First-principles data

- gaseous Ni(OH)2, name: dihydroxonickel: PBE0-D3(BJ)//ωB97X-D3(BJ) (remark: the singlet is spin-contaminated, so the true gap is probably about twice this) ΔE_elec(singlet − triplet) 0.51 eV
- InGaZnO₄ in a low-density amorphous state at 5.53 g/cm³, Zn atom (bonded to 4 O; 3.62 Å from the defect) at an O vacancy (charge 0; the missing O was bonded to 1 In, 1 Ga and 2 Zn; nearest metals In at 1.9 Å, Zn at 2.0 Å, Zn at 2.2 Å, Ga at 2.3 Å and Zn at 3.6 Å): DFT (r2SCAN) (remark: not checked against measurements; a learned potential made the glass; with the core hole its sign may differ) initial-state Zn 1s core-level binding energy shift relative to the Zn average in the defect-free film 0.08 eV, defect-induced initial-state shift in the Zn 1s binding energy of the same atom 0.20 eV
- OH-terminated α-cristobalite SiO₂(101) bearing 4.9 single Si–OH groups per square nanometer, Ga atom (bonded to O of the surface) of reacted GaMe (split into GaHO (with OH from the slab, with no bond to the surface) and CH3 (on Si)), adsorbate coverage of 0.61 per nm²: r2SCAN ΔSCF on r2SCAN+rVV10 geometries (remark: not checked against measurements; other products may be lower) core-level Ga 2p3/2 binding-energy shift (relative to Ga bonded to C in gaseous GaMe) -0.36 eV, initial-state part of the Ga 2p3/2 shift (relative to Ga bonded to C in gaseous GaMe) 0.21 eV, final-state (screening) part of the Ga 2p3/2 shift (relative to Ga bonded to C in gaseous GaMe) -0.57 eV
- adsorbate-free Ru (0001) facet, C atom (in C2H6N; bonded to 3 H and N; one of 2 alike) of reacted Ta(NMe2)5 (split into C8H24N4Ta (on Ru) and C2H6N (on Ru)), adsorbate coverage of 0.99 per nm²: RPBE ΔSCF on r2SCAN+rVV10 geometries (remark: its lab check passed, but had no case like this; other products may be lower) BE(C 1s) relative to the Fermi edge with single-line experimental calibration 285.31 eV
- oxygen vacancy in an O-rich Mo(110)/m-HfO₂(010)/Mo(110) stack (5.6 additional O per nm²), in monoclinic HfO₂, 6.8 Å from the outermost electrode layer at interface 1, site with 4 Hf nearest neighbours, areal density 9.4×10¹³ cm⁻²: hybrid DFT (HSE06) (remark: one site in one model; not checked against measurements) defect formation energy, EF set by the metal electrode, μ from the total energy of the O₂ molecule 6.47 eV, reaction energy for O scavenging from this site by the electrode, interstitial incorporation in its interior (negative = exothermic) 5.97 eV, segregation energy of this site's O to the nearer interface (negative = segregation favored) 2.79 eV
- interstitial oxygen in amorphous In₂O₃, in the -1 charge state, where oxygen bonds to indium atoms at 2.14, 2.15 and 2.25 Å: DFT (r2SCAN) (remark: a learned potential made the glass) AIM charge q(O) of that atom -0.99 e
- cleavage of Ti(C₂H₅)F₃* into TiF₃* and C₂H₅* on γ-TiAl(110) terminated by Al: harmonic transition-state theory on rev-vdW-DF2 (remark: this method missed its lab check on barriers) log10 k_fwd (s⁻¹) at 200 °C 3.7, log10 k_fwd (s⁻¹) at 300 °C 5.5, log10 k_fwd (s⁻¹) at 400 °C 6.8, log10 of the reverse reaction rate per site in s⁻¹ at unit coverages and 300 °C 9.8
- adsorbed tungsten cluster of 2 atoms on single-layer WSe₂, lowest-energy structure lying parallel to the surface: r2SCAN+rVV10 minimum W-W interatomic distance in the cluster 2.13 Å, shortest distance to a surface Se atom 2.64 Å, Σq_Bader over the cluster atoms 0.43 e, sum of the Hirshfeld spin moments of the cluster atoms 0.1 Bohr magnetons, cluster/support interaction energy with the isolated cluster kept at its adsorbed geometry (positive for attraction) 1.61 eV
- gas-phase reaction GeMe2Cl2 → GeMe2Cl + Cl: a collision-limit estimate on ωB97M(2)//PBE0-D3(BJ) (remark: not checked against measurements) log₁₀ of the upper-bound high-pressure-limit rate coefficient in s⁻¹ at 200 °C -29.0, log₁₀ of the upper-bound high-pressure-limit rate coefficient in s⁻¹ at 300 °C -20.9, log₁₀ of the upper-bound high-pressure-limit rate coefficient in s⁻¹ at 400 °C -15.2
- Si dangling bond (backed by two O and one Si) with added SH near the interface of SiO2 on Si(110), a-SiO₂ side of interface 1, d = 1.4 Å: DFT (r2SCAN) (remark: one site in one model; this method missed its lab check) S–H interatomic distance, q = 0 1.343 Å, harmonic S-H stretch frequency at charge 0 2681 cm^-1, anharmonic S-H stretch LVM frequency, charge state 0 2589 cm^-1, harmonic S–deuterium stretch wavenumber, q = 0 1925 cm^-1, anharmonic S-D stretching frequency, charge state 0 1877 cm^-1
- β-Si₃N₄(0001) slab terminated by 6.0 OH and 6.0 NH per square nanometer of surface, reacted F2 (split into HF (with H from the slab, with no bond to the surface) and F (on N)), adsorbate coverage of 0.67 per nm²: r2SCAN on r2SCAN+rVV10 geometries (remark: the surface is metastable, as it has a lower form; other products may be lower) adsorption-induced vacuum level shift ΔE_vac (relative to the surface without adsorbate) 0.26 eV
- AlHMe2 adsorbed on bare cubic TaN(100), distorted, molecular adsorbate, areal density 0.65 nm⁻²: r2SCAN+rVV10 (remark: this method missed its lab check; the thin slab distorts; counts from the monomer, though the vapour can be largely dimers; the surface is metastable, as it has a lower form) Ead (negative values indicate attraction to the surface) -2.92 eV
- Σ27 (115)[1-10] symmetric tilt grain boundary in bcc W: DFT (r2SCAN) largest cavity radius, center to nearest nucleus 2.30 Å
- polar o-Hf₀.₅Zr₀.₅O₂ co-doped on the cation sublattice with Lu (12.5%) and Ta (12.5%), fully relaxed, one Hf₁₂Zr₁₂Lu₄Ta₄O₆₄ special quasirandom structure (SQS), single-domain, x_1 along the long axis and x_3 along P, with P referenced to fluorite: r2SCAN+rVV10 (remark: not checked against measurements) elastic stiffness C11 370 GPa, elastic stiffness C22 390 GPa, elastic stiffness C33 375 GPa, elastic stiffness C23 126 GPa, elastic stiffness C13 108 GPa, elastic stiffness C12 144 GPa
- alpha-Al2O3 (R-3c), Ru on Al's site, charge -1, no free-carrier scattering, 1e20 defects/cm³, 300 K, relaxation-time approximation: HSE06 (partly with r2SCAN force constants) + T-matrix and Boltzmann transport (remark: the same calculation in r2SCAN missed its lab check on dopants that give free carriers; the defect's scattering is probably a little low) 50% accumulation frequency of the lattice thermal conductivity 4.0 THz, phonon mean free path Λ corresponding to a normalized cumulative thermal conductivity of 50% 47 nm
- gaseous ScCl3(NH3)⁻, doublet, anion of: amminetrichloroscandium: ωB97X-D3(BJ) shortest Sc–Cl bond length (central atom to ligand) 2.415 Å, max. central atom-ligand distance d(Sc-Cl) 2.465 Å, Sc-N internuclear distance 2.377 Å, smallest Cl–Sc–Cl valence angle 110 °, largest Cl–Sc–Cl bond angle 133 °, narrowest Cl–Sc–N angle 80 °
- amorphous oxide with a metal composition of In:Ga:Zn = 5:1:3, H atom (of a hydroxyl; nearest O at 1.002 and 1.67 Å; its O has Ga at 1.92 Å (which has 4 O), Zn at 2.04 Å (4 O), In at 2.47 Å (6 O)) at interstitial H (charge +1; as a hydroxyl; nearest metals Zn at 2.2 Å, Ga at 2.4 Å, In at 2.5 Å, In at 2.8 Å and In at 2.9 Å): HSE06 on r2SCAN geometries (remark: such values missed their lab check, which had only other elements; a learned potential made the glass) nuclear quadrupole coupling constant C_Q of ²H 0.184 MHz, EFG tensor asymmetry 0.09
- polar orthorhombic (Pca21) HfO2 with Se on 6.25% of the anion sites, uniform P → −P switching, O through the cation planes via Pbcm, unstressed Hf₃₂O₆₀Se₄ cell: DFT (PBEsol) (remark: not checked against measurements) energy barrier to polarisation reversal, ΔEb 76.1 meV per formula unit, relative energy of the reversed state (initial state = 0, dopants not redistributed) -0.1 meV per formula unit, spontaneous polarization Ps (half the switched charge along c) 50.2 μC/cm2
- melt-quenched MoO₂ interlayer about 7 Å thick between bcc Mo(110) electrodes, best of 3 small samples by total energy, bottom/middle/top order, close-packed rows ∥ close-packed rows: PBEsol + Landauer transport (remark: the same calculation in r2SCAN missed its lab check on sharp joins of pure metals; a learned potential made the glass; the film has reacted with the leads; its magnetic state is unsure) Sharvin-corrected specific resistance 6.15 fΩ m², mean reflection coefficient for electrons 88.0 %, Landauer conductance per unit cross-sectional area 0.1430 ×10¹⁵ S/m²
- second transition state in the aqueous cleavage of the Si-O bond of Si(CH3)(OH)2-OSiH3 (a cluster model of a low-k organosilicate) by HF with HCl, 3 further explicit waters, etchant at 1 mol/L, its parts already together, associative path; at this point: H transfer: B3LYP-D4/C-PCM length of the Si–O bond to the leaving group 1.880 Å, abs(ν_imag) 433 cm^-1
- sigma-5 (210)[001] symmetric tilt grain boundary in fcc Cu with Al impurity, A = 0.86 nm² per solute: RPBE (remark: only its sign in r2SCAN was checked against measurements) change in Griffith work of interfacial separation per solute atom (Rice-Wang, negative if embrittling), solute kept at the site where cleavage finds it 0.27 eV
- orthorhombic TiSi₂ (Fddd, no. 70), Fe_Ti defect, a shortest, b intermediate, c longest: RPBE (remark: not checked against measurements; it's magnetic in only some functionals) relative formation energy of Fe (most stable site = 0) under extreme Ti-rich conditions, at which a native defect forms at no energy cost 0.96 eV, relative formation energy of Fe (most stable site = 0) under extreme Si-rich conditions, at which a native defect forms at no energy cost 0.00 eV, formation energy above that of the most favorable Fe site, for chemical potentials at the middle of their allowed range 0.00 eV
- As in place of one Si atom in the top plane of the Si-terminated TaSi2(10-12) surface: r2SCAN+rVV10 on rescaled rev-vdW-DF2 geometries (remark: the same calculation in rev-vdW-DF2 missed its lab check on pure metals) substitution energy E_sub with AsH₃ gas minus 3/2 H₂ as the As reservoir and solid Si as the Si reservoir -1.46 eV, segregation energy E_seg with respect to the same type of site at a depth of 4.2 Å (negative if this site is favoured) -1.29 eV
- gas-phase dissociative ionization e⁻ + SiF2(NHtBu) → SiF2⁺ + NHtBu + 2 e⁻: PBE0-D3(BJ)//ωB97X-D3(BJ) (remark: not checked against measurements) 0 K thermochemical threshold energy 13.04 eV